DFT results

Crystal	Space group	Case	Functional	Average cell edge a reduced to the host unit cell [angstrom]	Average lattice parameter c referred to the host unit cell [angstrom]
AlN	P63mc	ordered alloy with Te on 1 of 8 N sites, wurtzite structure, neutral Al8N7Te cell of symmetry P3m1	RPBE	3.296	5.337